Calculated properties

Calculations on the (10-17) surface plane of Th2CN [R-3m, No. 166] with r²SCAN+rVV10 yield an electron work function of 2.37 eV.
Calculations on the (101) surface of NbIr [P4/mmm] with PBEsol yield an electron work function of 4.37 eV.
Calculations on the (01-12) surface plane of LiIrPd3Zn3 [R-3m, No. 166] with r2SCAN yield an electron work function of 4.44 eV.
Calculations on the (010) surface plane of AcCu3 [Immm, No. 71] with r²SCAN+rVV10 yield an electron work function of 2.42 eV.
With r2SCAN, we obtain for the (103) surface plane of LaTi3TaN5 [Pmmn, No. 59] an electron work function of 2.82 eV.
Calculations on the (101) surface plane of ZrBi2 [I4/mcm, No. 140] with r2SCAN yield an electron work function of 4.22 eV.
With r2SCAN, we obtain for the (112) surface plane of Co5Ni2 [C2/m, No. 12] an electron work function of 4.98 eV.
Calculations on the (8-3-52) surface plane of Ti6Ru6OsAl [R-3, No. 148] with r2SCAN yield an electron work function of 3.88 eV.
With r²SCAN+rVV10, we obtain for the (010) surface plane of Cs5Sc4O8 [Cmmm, No. 65] an electron work function of 2.31 eV.
With r2SCAN, we obtain for the (110) surface of TiGeSi [Fdd2] an electron work function of 4.29 eV.
With r2SCAN, we obtain for the (0001) surface plane of Zr2Au2C [P-3m1, No. 164] an electron work function of 3.53 eV.
With r2SCAN, we obtain for the (11-22) surface of Mn5Si3-type Zr5Si3 [P63/mcm] an electron work function of 3.64 eV.
Calculations on the (0001) surface plane of Bi2S [P-3m1, No. 164] with r2SCAN yield an electron work function of 5.32 eV.
Calculations on the (011) surface plane of BaCuSi [Immm, No. 71] with r2SCAN yield an electron work function of 2.09 eV.
Calculations on the (102) surface plane of ZrCuSi [Pnma, No. 62] with r2SCAN yield an electron work function of 3.86 eV.
Calculations on the (021) surface of CoNi2Si3 [Cmmm] with r2SCAN yield an electron work function of 4.98 eV.